Calculated properties

With GGA-PBEsol, we obtain for Pt3Al (space group Pm-3m) (on the lattice of Pt3Ga) a theoretical band gap of 0.00 eV.
Calculations on hexagonal IrMn<sub>3</sub> (space group P6<sub>3</sub>/mmc) ((10-10) biaxial strain, ε = +2.4%) with WC yield a theoretical band gap of 0.00 eV. In experiments on unstrained IrMn3 (L12 (AuCu3 type), Pm-3m), the band gap is 0 eV (metallic, no gap).
With GGA-PBE, we obtain for monoclinic cobalt monoaluminide (space group C2/m) ((010) biaxial strain, ε = +2%) a theoretical band gap of 0.00 eV. In experiments on unstrained CoAl (Pm-3m), the band gap is 0 eV (metallic, no gap).
With SCAN, we obtain for Mn2GaAlPb2 (space group P4mm) (on the lattice of Mn2GaAlSn2) a theoretical band gap of 0.00 eV.